Computed values

Crystal & Symmetry & Functional & Remark & avg. NN distance at the Rb site (2 neighbors) [Å] \\
\hline
RbHI2 & C2/c & r2SCAN+rVV10 & - & 3.180 \\
RbF2 & I4/mmm & r2SCAN meta-GGA & doubtful & 2.716 \\